{"compound": "AlN", "space_group": "P63mc, hexagonal", "system": "Cr_Al at an a-type edge threading dislocation, Burgers vector 1/3⟨11-20⟩, line along [0001], glide plane (1-100), core structure: 4 ring, one defect per 10.0 Å of line", "method": "r2SCAN", "distance between chromium and its closest atom in the bulk, charge 0 [angstrom]": 1.96, "Löwdin partial charge of Cr in the bulk for the 0 charge state [e]": 1.32, "Hirshfeld-projected atomic moment of chromium in the bulk for defect charge 0 [Bohr magnetons]": 2.60, "ΔV_rel (bulk, q = 0) [Å³]": 2.9}